Q: What does transition-state theory on optB88-vdW//r2SCAN+rVV10 give for the reaction O-H* + MoCl5 → O-MoCl4* + HCl at a full inhibitor layer of methanesulfonic acid (bound by MeSO3H + OH* → CH3SO3* + H2O; 3.4 per nm²), less one molecule per cell, on non-crystalline SiO2 with 4.1 surface OH groups per square nanometer (at a gas pressure of 10 Pa, in a 1.45 nm² simulation cell) (remark: not checked against measurements; an unconfirmed saddle; one patch of a glass that a learned potential made; the slab has a lower form; with estimated vibrations)?
A: The log10 of the surface reaction rate constant relative to the adsorbed state, k in s⁻¹, T = 400 °C is 0.5.